1. AlCuSeS in Cm: HSEsol volume per atom 20 Å^3/atom
2. SnBi₂PbO₆ in R3: MACE-MPA-0 (machine-learned potential) (remark: doubtful: the cell is unstable against strain in DFT) single-crystal elastic constant C11 103.8 GPa, single-crystal elastic constant C12 113.2 GPa, single-crystal elastic constant C13 59.35 GPa, single-crystal elastic constant C33 78.97 GPa, single-crystal elastic constant C44 18.58 GPa
3. CsI₂ in C2/m, biaxial ε∥ = -2%, (100) plane: HSE theoretical lowest direct bandgap 2.314 eV
4. Ni₃CoS₄ in P4̄3m: MACE-MPA-0 (machine-learned potential) wavenumber of the lowest-lying optical phonon at the Brillouin zone centre (negative if imaginary) 84.08 cm-1